a free-standing (-111) film of 2 cation layers cut from monoclinic (P21/c) ZrO2, bare by r²SCAN+rVV10 (remark: not checked against measurements; rough) -> energy of a triplet state above the singlet 4.5 eV